DFT results

- trigonal ordered Ga0.5Al0.5Sb (P3m1), neutral V_Sb (site 1 of 6), 36-atom supercell, elemental reference states: r2SCAN meta-GGA (remark: doubtful: it includes the strain energy of another functional's geometry) E_f 2.93 eV
- trigonal Al3 Pt2 (P-3m1), neutral V_Al (11-fold site), biaxially strained by -0.8% in the (0001) plane, supercell of 45 atoms, aluminum-rich: GGA-PBEsol E_f 2.75 eV